DFT results

* Cu2ZnSiSe2S2 (space group C2), (210) surface: r2SCAN+rVV10 specific surface energy 0.67 J/m²
* LiScSi$_{2}$ (space group Pnma), spin-orbit: if heavy: DFT (r2SCAN) electrical resistivity due to phonon scattering at 300 K in the direction of highest conductivity (r²SCAN plus any spin-orbit coupling correction) 33.22 μΩ-cm, r2SCAN electrical resistivity anisotropy ratio (max/min, including any SOC correction) 2.95, phonon-limited resistivity at 77 K from the Ziman formula (r2SCAN, including any spin-orbit correction) 6.49 μΩ-cm, (1/ρ)(dρ/dT) of the phonon-limited resistivity at 300 K in r2SCAN with any SOC correction 0.395 % per K, electron momentum relaxation time at 300 K (Drude model) 9.0 fs, plasma energy ħω_p (r2SCAN) 3.05 eV
* SrCu$_{2}$O$_{3}$ (space group Cmmm): Boltzmann equation in r2SCAN+U (remark: without scattering by spins) lattice thermal conductivity anisotropy κ$_{max}$/κ$_{min}$ at 300 K (r2SCAN+U, BTE) 2.75, lattice thermal conductivity along the least conductive direction at 300 K (BTE, r2SCAN+U) 4.62 W m-1 K-1, r2SCAN+U direction-averaged lattice thermal conductivity κ$_{L}$ at 300 K 8.64 W m-1 K-1
* baryte (BaSO$_{4}$): hybrid DFT (HSE06) theoretical minimum vertical gap between the valence and conduction bands 8.17 eV
* CuCdAlS$_{3}$ (space group Cm): hybrid DFT (HSE06) net spin moment 0.00 μ_B/atom
* Ba$_{3}$Ga$_{4}$O$_{9}$ (space group P$\bar{1}$), element: O, site: O4: the Bethe-Salpeter equation for an X-ray absorption spectrum (on r2SCAN's bands) (remark: at one of O's 9 sites) O K-edge XANES first-peak cross section (BSE) 2.14 Mb
* In2GeS4 (space group C2/m): HSE06 with spin-orbit coupling where it matters, at 300 K HSE06 hole DOS mass 1.30 m0, m*$_{DOS}$,e (HSE06) 0.58 m0
* Sc$_{6}$MoO$_{12}$ (space group R$\bar{3}$): Slack's formula on r2SCAN's elastic constants Slack-model lattice thermal conductivity κ$_{L}$ at 300 K 7.3 W m-1 K-1
* Ga$_{2}$SiSe (space group I$\bar{4}$2d): Meep, on r2SCAN with the gap of HSE06 extinction ratio of the wire grid at 193 nm 20.5 dB, optical transmission through the wire-grid polarizer (WGP) at 193 nm 35 %
* MnFeGa (space group P63/mmc): DFT (r2SCAN) G 80 GPa, Young modulus 203 GPa
* Ag$_{3}$HgI$_{3}$ (space group C2/m): r2SCAN+rVV10 G 4 GPa, Young modulus 11 GPa
* Ba2W3O10 (space group C2/m): hybrid DFT (HSE06) theoretical band gap 0.00 eV
* β-NiUO$_{4}$: r2SCAN+U net spin moment 0.00 μ_B/atom
* NiVO$_{4}$ (space group C2/c), temperature: 300: Boltzmann equation in r2SCAN (remark: without scattering by spins) average lattice thermal conductivity at 300 K from the Boltzmann transport equation with r2SCAN 11.77 W m-1 K-1, r2SCAN BTE phonon thermal conductivity κ$_{ph}$ in the direction of poorest heat conduction at 300 K 8.72 W m-1 K-1, ratio of maximum to minimum directional lattice thermal conductivity at 300 K from the Boltzmann transport equation with the r2SCAN functional 1.74
* Sb$_{2}$OTe$_{2}$(201) (space group P4/nmm): r2SCAN+rVV10 (remark: perhaps lowered by a distortion) specific surface energy 0.16 J/m²
* Hg4ZnS5 (space group R3m), start: HSE06, carriers: holes: G0W0@HSE06, with spin-orbit coupling where it matters, averaged at 300 K, over all directions G₀W₀ mean hole effective mass m$_{h}$* 0.971 m0
* Sc3ZnC (space group Pm-3m): DFT (r2SCAN) theoretical band gap 0.00 eV
* Ir$_{2}$AgGa (space group P4/mmm): DFT (r2SCAN) crystallographic density D$_{x}$ 15.72 g cm⁻³, E$_{hull}$ (compound itself excluded from the hull) 270 meV atom⁻¹, atomization energy per atom 4.94 eV per atom, DOS at E$_{F}$ 0.66 per eV per atom
* La$_{3}$PbC (space group Pm$\bar{3}$m): DFT (r2SCAN) ρ$_{ph}$(300 K) along the best-conducting direction (r2SCAN) 98.22 μΩ-cm
* InAl$_{2}$N$_{3}$ (space group Cmc2$_{1}$): r2SCAN+rVV10 net spin moment 0.00 μ_B/atom
* Ba$_{7}$Cu$_{5}$ (space group C2/m): DFT (r2SCAN) intrinsic London penetration depth from r²SCAN, with any correction for spin-orbit coupling 118 nm, clean-limit coherence length (r2SCAN, with any SOC correction) 605 nm, λ × mean-squared phonon energy 22.9 meV², logarithmic moment ω$_{log}$ of the Eliashberg spectral function at the r2SCAN level, after any spin-orbit correction 5.3 meV
* CuMg$_{2}$GaS$_{4}$ (space group I$\bar{4}$2m): DFT (r2SCAN) net spin moment 0.00 μ_B/atom
* InSnS$_{3}$ (space group R$\bar{3}$): hybrid DFT (HSE06) theoretical minimum vertical gap between the valence and conduction bands 1.42 eV
* SrP8 (space group P-1), (101) surface: DFT (r2SCAN) E$_{vac}$ − E$_{F}$ 3.95 eV